Computed values

Ti5Si3 (P63/mcm, #193), migration of the Ar interstitial, in the fastest direction, along [001] by RPBE + harmonic transition-state theory on rescaled r2SCAN geometries and vibrations (remark: not checked against measurements; one saddle of the network is mostly a move of host atoms, with an assumed prefactor) => log10 of the diffusivity in m²/s (100 °C) -32.3, log10 of the diffusivity in m²/s (400 °C) -20.9, log10 of the diffusivity in m²/s (800 °C) -15.7, activation energy of diffusion (Arrhenius slope at 400 °C) 1.88 eV, log10 of the diffusion prefactor D0 in m²/s (400 °C) -6.8